{"compound": "amorphous InGaZnO₄ (a-InGaZnO₄)", "system": "In atom (with a share of the trapped electrons; neighbours O at 2.11, 2.15, 2.18, 2.35 and 2.38 Å; nearest metal Zn at 2.71 Å; 1.97 Å from the defect) at an O vacancy (charge 0; the missing O was bonded to 3 In and 1 Zn; nearest metals Zn at 1.6 Å, In at 2.0 Å, In at 2.3 Å, In at 2.5 Å and Zn at 3.0 Å)", "method": "r2SCAN ΔSCF", "remark": "not checked against measurements; a learned potential made the glass", "EB(In 3d) − ⟨EB(In 3d, defect-free film)⟩ [eV]": -0.45}